DFT results

1. V4ZnInN2 [P-6m2]: GGA-PBEsol (remark: without LO-TO splitting) highest optical phonon frequency at Γ 644 cm^-1
2. rhombohedral RbIO3 [R3m, rhombohedral]: r²SCAN (remark: without LO-TO splitting) highest optical phonon frequency at Γ 758 cm^-1